Computed values

At the HSE12 level, rock-salt ScN (space group Fm-3m, cubic) shows a calculated bandgap energy of 1.22 eV. As measured, ScN (Fm-3m) has a band gap of 0.9 eV. According to DFT (LDA), PdZnO2 (space group R-3m, rhombohedral) has a calculated bandgap energy of 0.00 eV.